Simulation summary

Q: What does LC-ωPBE-D3(BJ)/SMD//B3LYP-D4 give for the aqueous WO2(OH)-OWO2OH + H3PO4 reaction (W–O cleavage, WO3 cluster model) (pathway with the entering group first bound to the metal, at 1 M etchant with 6 more explicit waters) (remark: this method missed its lab check; includes the metal's uptake of water; the metal may hold too few waters; forms with a further bridge, which can be much lower, were left out)?
A: The Gibbs energy of the reactant complex relative to the separated reactants (25 °C) is -58.8 kJ/mol, the Gibbs energy of the first transition state relative to the separated reactants (W-O forms, 25 °C) is -34.8 kJ/mol, the Gibbs energy of the intermediate relative to the separated reactants (with the bond whole and a new group other than water on the metal, 25 °C) is -66.2 kJ/mol and the Gibbs energy of the product complex relative to the separated reactants (25 °C) is -55.6 kJ/mol.

Task: estimate the ωB97X-D3(BJ) result for the gas-phase ligand exchange Ru(Me-amd)2(CO)2 + SiH2I2 → Ru(Me-amd)I(CO)2 + SiH2IN(C(CH3)(NCH3))(CH3) (Me-amd: N,N'-dimethylacetamidinate).
Answer: Si-N distance (new bond in the second product) 1.80 Å, Si-N Mayer bond order (new bond in the second product) 1.41 and Hirshfeld charge on the Si in the second product 0.30 e

Q: What does HSE give for a substitutional vanadium impurity at the silicon site complexed with a carbon vacancy in 4H-SiC (P63mc, No. 186) (4H polytype, charge -2, spin 1/2, on the hexagonal site of C and the quasi-cubic site of Si, about Cs symmetry, nucleus: C with 3 Si at 1.84 to 1.86 Å and 1 V at 2.26 Å, 2.26 Å from the atom with the most spin)?
A: The isotropic ¹³C hyperfine coupling a is -18.6 MHz, the axial ¹³C hyperfine coupling b (A∥ = a + 2b) is 0.74 MHz, the net spin on the atom (in its Voronoi cell) is 0.002 electrons, the net s spin on the atom (in its PAW sphere) is -0.003 electrons and the net p spin on the atom (in its PAW sphere) is -0.009 electrons.

Q: What does B2GP-PLYP-D3(BJ)//ωB97X-D3(BJ) give for the gas-phase dissociation IrCp(CO)(thf) → IrCp(thf) + CO (thf: tetrahydrofuran) (remark: not checked against measurements; a ground state's spin is unsure)?
A: The bond dissociation energy at 0 K is 3.17 eV.

Task: estimate the GGA-PBEsol result for Cl diffusion along the Σ19 (331)[1-10] symmetric tilt grain boundary in fcc Cu (remark: the same calculation in r2SCAN missed its lab check).
Answer: segregation energy from its most stable site in bulk Cu (negative if bound) -0.92 eV

Task: estimate the optB88-vdW result for HfS2 (P-3m1) (1T polytype, in shear on (0001) along [-1100], other stresses relaxed) (remark: not checked against measurements; the indices depend on the axes' setting, which may be turned 180° about c from the usual one).
Answer: engineering shear strain at the peak stress 12.2 %

Q: What does r2SCAN+rVV10 give for the band of the skeletal bend at C bonded to O and Ru (mixed with the skeletal bend at Ru bonded to two C and three O; torsion of OH bonded to Si; the lower in wavenumber of 2 such; one mode per cell) at the reacting site after the step O-Ru(C5H5)(CO)2* + H2O → O-Ru(OH)(CO)2* + CpH (earlier: RuCpEt(CO)2 binds at O-H and loses Et as C2H6) on SiO2(101) (α-cristobalite, 4.9 single silanols/nm²) (computational cell 1.6 nm² in area) (remark: such values missed their lab check in r2SCAN+rVV10; the product may have lower forms; less sure, as it couples to atoms that were held)?
A: The harmonic wavenumber is 468 cm-1 and the harmonic wavenumber with D in place of H is 463 cm-1.

Task: estimate the HSE result for S on O's site next to Sc on Hf's site in monoclinic HfO2 (P21/c) (charge 0, spin 1/2, on the O site with 3 Hf at a mean 2.08 Å, about C1 symmetry, nucleus: O with 4 Hf at 2.15 to 2.26 Å, 2.84 Å from the atom with the most spin) (remark: this charge is never the stable one).
Answer: isotropic ¹⁷O hyperfine coupling a -16.5 MHz, axial ¹⁷O hyperfine coupling b (A∥ = a + 2b) -6.90 MHz, quadrupole coupling eQVzz/h of ¹⁷O -0.58 MHz, field-gradient asymmetry η 0.34, net spin on the atom (in its Voronoi cell) 0.046 electrons and net s spin on the atom (in its PAW sphere) 0.002 electrons

Task: estimate the r²SCAN result for IrAl3 (P63/mmc) (Na3As-type structure, in tension along [10-10], other stresses relaxed) (remark: not checked against measurements).
Answer: engineering tensile strain at the peak stress 12.5 %

Task: estimate the r2SCAN on HSE06 geometries result for the (C_{N}–Ti_{Al}) defect complex in wurtzite AlN (charge -1, spin 1/2, about Cs symmetry, nucleus: Al with 4 N at 1.87 to 1.90 Å, 3.03 Å from the atom with the most spin, mean of 2 alike) (remark: the isotropic part lacks core polarization).
Answer: isotropic ²⁷Al hyperfine coupling a 18.2 MHz and axial ²⁷Al hyperfine coupling b (A∥ = a + 2b) 0.75 MHz

Task: estimate the DD-r2SCAN result for the Co_{Al} defect in alpha-Al2O3 (total spin moment of 3 μB in the -1 charge state and 2 μB in the -2 charge state) (remark: such values missed their lab check).
Answer: relaxation energy (charge -1, from the geometry of charge -2) 1.19 eV, Huang Rhys factor (charge -1, from the geometry of charge -2) 14, effective phonon energy (charge -1, along the -1/-2 configuration coordinate) 75 meV, relaxation energy (charge -2, from the geometry of charge -1) 1.14 eV, Huang Rhys factor (charge -2, from the geometry of charge -1) 14 and effective phonon energy (charge -2, along the -1/-2 configuration coordinate) 71 meV

Q: What does ωB97X-D3(BJ) give for the gas-phase TS for protolytic formation of Ta(NH2)3F2 from Ta(NH2)2F3 and NH3 with release of HF (on the singlet surface)?
A: The Ta-F distance (breaking bond) is 2.98 Å, the Ta-F Mayer bond order (breaking bond) is 0.13, the H-N distance (breaking bond) is 1.58 Å, the H-N Mayer bond order (breaking bond) is 0.21, the Ta-N distance (forming bond) is 2.07 Å and the Ta-N Mayer bond order (forming bond) is 0.90.

Task: estimate the r²SCAN result for a Zn atom (bonded to 4 O; 2.88 Å from the defect) at an O vacancy holding one H (charge -1; as H on metal; the missing O was bonded to 1 Ga and 2 Zn; nearest metals Ga at 1.5 Å, Zn at 1.5 Å, Zn at 1.9 Å, Zn at 3.1 Å and Zn at 3.2 Å) in amorphous Ga-Zn-O with Ga:Zn = 1:5 (remark: not checked against measurements; a learned potential made the glass; it may ionize in a larger cell; metals trap two of the electrons, and in HSE06 such forms are almost never as stable as charge +1; without the cell's charged background, about 0.2 eV higher per unit of positive charge; with the core hole its sign may differ).
Answer: initial-state Zn 1s binding-energy shift (relative to its element's mean in the defect-free film) 0.15 eV and initial-state Zn 1s binding-energy shift (relative to the same atom without the defect) 0.02 eV

Q: What does r²SCAN give for the V_{Hf} defect in HfZrO4 (Pc, No. 7) (total spin moment of 1 μB in the -1 charge state and 0 μB in the -2 charge state) (remark: the host also self-traps holes; such energies were too low in their lab check)?
A: The vertical emission energy if radiative (hole capture at charge -2) is 0.12 eV and the vertical photoionization energy (hole release from charge -1) is 2.55 eV.

Q: What does PBEsol ΔSCF on r2SCAN+rVV10 geometries give for an N atom (in C12H33HfN4; bonded to H, 2 C and Hf) of reacted Hf(NEtMe)4 (turned into C12H33HfN4 (with H from the slab, on O)) on (0001) surface of β-Si3N4 with OH and NH coverages of 6.0 and 6.0 nm⁻² (0.67 nm⁻² coverage) (remark: not checked against measurements; the surface is metastable, as it has a lower form; other products may be lower)?
A: The core-level N 1s binding-energy shift (relative to N bonded to 2 C and Hf in gaseous Hf(NEtMe)4) is 2.60 eV.

Q: What does rev-vdW-DF2 give for an ordered monolayer of the alcohol C4H10O (R-OH → RO* + ½ H2, R = butyl) on bare Mo(110) substrate (3.58 molecules/nm², 1 per cell)?
A: The number of gauche bonds in the tails is 0 per cell, the mean number of bonds to the surface is 3 per molecule and the mean bond length from the molecule's O to the surface's Mo is 2.20 Å.

Q: What does binary-encounter-Bethe (BEB) theory on G0W0 levels//ωB97X-D3(BJ) give for gaseous SiF(OH) (name: fluoro(hydroxo)silicon) (remark: this method missed its lab check)?
A: The peak total electron-impact ionization cross section is 5.99 Å².

Q: What does r2SCAN with HSE06 band edges give for the B_{La} defect in rhombohedral LaAlO3 (R-3c, No. 167) (using elemental reference phases for the atomic chemical potentials) (remark: a lower state may be missing; not checked against measurements)?
A: The formation energy with Fermi level in mid gap is 6.20 eV and the most stable charge with Fermi level in mid gap is 0.00 e.

Task: estimate the GGA-PBEsol result for W-site Ag at an edge dislocation with b ∥ ⟨100⟩ in W (Im-3m, No. 229) (slip vector ⟨100⟩ on (011), line sense along ⟨011⟩, one defect per 8.9 Å of dislocation length).
Answer: distance from Ag to its nearest atom (in the bulk) 2.77 Å and Löwdin charge of Ag (in the bulk) 0.62 e

Task: estimate the harmonic transition-state theory on rev-vdW-DF2 result for the dissociation of adsorbed Co(CO)3(NO) into adsorbed Co(CO)2(NO) and CO on mixed Co/Si-terminated CoSi(100) precovered with 20.5 cobalt atoms per nm² (slab area 1.17 × 10⁻¹⁴ cm² per cell) (remark: this method missed its lab check on clean surfaces' barriers; may be too fast, as any rise to the separated fragments isn't counted).
Answer: log10 of the reaction probability per collision from the gas (300 °C) 0.0

Task: estimate the HSE06 (relaxed in HSE06) result for interstitial Cl in amorphous In2O3 (mean over sites) (remark: a learned potential made the glass; not checked against measurements; a lower hop is often missed; one hop doesn't show how mobile it is).
Answer: lowest single-hop barrier (charge -1, Cl moves to another place) 1.74 eV

Task: estimate the r²SCAN result for an O atom (bonded to 2 Ga and 1 Zn; 2.68 Å from the defect) at an O vacancy holding one H (charge +1; as H on metal; the missing O was bonded to 1 Ga and 3 Zn; nearest metals Zn at 1.6 Å, Ga at 2.3 Å, Zn at 2.5 Å, Ga at 3.0 Å and Zn at 3.2 Å) in non-crystalline In–Ga–Zn oxide with [In]:[Ga]:[Zn] = 1:3:6 (remark: such values missed their lab check; a learned potential made the glass).
Answer: quadrupole coupling C_Q of ¹⁷O 3.68 MHz and field-gradient asymmetry η 0.83

Q: What does GGA-PBEsol give for Hf0.5Zr0.5O2:(Sr,W) in the polar Pca2₁ phase, on 3.12% and 3.12% of cation sites respectively (0 GPa, one Hf15Zr15SrWO64 quasirandom supercell, lowest of the unconstrained ferroelectric switching paths found, 32 formula units) (remark: not checked against measurements; its saddle is one of uniform reversal)?
A: The switching barrier is 30.5 meV per formula unit.

Q: What does HSE give for a Ga vacancy holding 2 added H near the Al2O3-on-GaN(0001) interface (3.4 Å from the Al2O3/Ga-face GaN(0001) interface (interface 1), on the GaN side) (remark: one site in one model; includes a wider rearrangement of the stack; this method missed its lab check)?
A: The transition level above valence band of GaN (+3/+2) is 0.95 eV and the transition level above valence band of GaN (+2/-1) is 1.25 eV.

Task: estimate the optB88-vdW on rev-vdW-DF2 geometries result for an ordered monolayer of the amine C12H27N (R-NH2 → RNH2*, R = dodecyl) on bare Al(111) substrate (4.84 molecules/nm², 1 per cell) (remark: this kind of calculation missed its lab check; such changes were mostly too negative; noisy by about 0.05 eV; a thicker slab binds a little more weakly; its size may be too small, as electrons can leak through the layer).
Answer: change in work function on coating -2.65 eV

Q: What does r2SCAN+rVV10 give for tetragonal P42/nmc Hf0.5Zr0.5O2 with Al and V substituting 9.38% and 9.38% of the cations, respectively (zero stress, one Hf13Zr13Al3V3O64 special quasirandom structure (SQS)) (remark: the tetragonal cell is distorted, and is tetragonal only on average)?
A: The effective coordination number of V is 4.5, the mean bond length of V is 1.794 Å, the effective coordination number of O is 2.8 and the mean bond length of O is 2.034 Å.

Q: What does RPBE on r2SCAN geometries give for one impact of a neutral 15 eV Ar atom on clean (100) surface of germanium with buckled dimers in a p(2×2) arrangement (θ_i = 0° from the normal, aim point 0.1 Å off the topmost Ge, impact parameter b = 0.10 Å (top Ge) and 1.87 Å (Ge, 1.6 Å deep), T_slab = 0 K) (remark: not checked against measurements; the slab is thin for this impact; not converged with the k-mesh; one trajectory, not a mean)?
A: The lasting energy change (of the relaxed slab and whatever left it, at rest, over the untouched slab and the free projectile) is 4.75 eV.

Task: estimate the HSE06 on r2SCAN geometries result for an O atom (bonded to 1 In, 1 Ga and 2 Zn; 3.05 Å from the defect) at an O vacancy (charge +2; the missing O was bonded to 2 In, 1 Ga and 1 Zn; nearest metals In at 2.3 Å, Zn at 2.5 Å, Ga at 2.8 Å, In at 2.8 Å and Ga at 3.0 Å) in non-crystalline In–Ga–Zn oxide with [In]:[Ga]:[Zn] = 1:1:2 (remark: such values missed their lab check; a learned potential made the glass; the sign means little, as η is near 1).
Answer: quadrupole coupling C_Q of ¹⁷O -4.43 MHz

Task: estimate the PBEsol on r2SCAN geometries result for the recoil ejection of H from the surface of Si(110) surface capped with one H per outermost atom and then modified by adding HF at an areal density of 1.6 nm⁻² (H knocked outward at 0° to the surface normal, starting 0.71 Å below the highest atom, 1 H-Si bond to the substrate, 1.25 nm² supercell at 0 K) (remark: the same calculation in r2SCAN missed its lab check on differences between elements' cohesive energies).
Answer: frozen-atom removal energy (to take neutral H far away with every atom frozen) 3.85 eV

Q: What does HISS give for a near-interface germanium interstitial in HfO2/SiO2/strained Si0.75Ge0.25(001) (lattice-matched in plane to Si) (0.3 Å into the Si0.75Ge0.25 from interface 4, the lower (001) face of Si0.75Ge0.25 against SiO2, bonded to 3 Ge + 2 Si at charge +2, bonded to 1 Ge + 1 H + 1 Si at charge -1) (remark: one site in one model; shallow levels aren't counted; the defect moves or rebonds away from this site)?
A: The stable charge across the gap of Si0.75Ge0.25 is 0.00 e.

Task: estimate the r2SCAN+rVV10 result for the etch step CF4(g) → CF3 (on 1 Ru) + F (on 1 Ru), where the CF3 is held only through its F, with no bond from its C to the surface (CF4 breaking its C-F bond) on adsorbate-free RuO2(110) (periodic surface cell, 1.18 nm² in area) (remark: not checked against measurements; r2SCAN+rVV10's magnetism here may be an artefact).
Answer: activation barrier (from the adsorbed state) 1.55 eV, transition-state energy (relative to the separated reactants) 1.03 eV and overall barrier (largest rise from any state to a later one) 1.55 eV

Q: What does HSE give for the Au_{Zn} defect in sphalerite (ZnS) (total spin moment of 2 μB in the +1 charge state and 1 μB in the 0 charge state)?
A: The mass-weighted displacement ΔQ between the charge states (+1/0) is 1.92 amu^½ Å and the largest displacement of an atom between the charge states (+1/0) is 0.08 Å.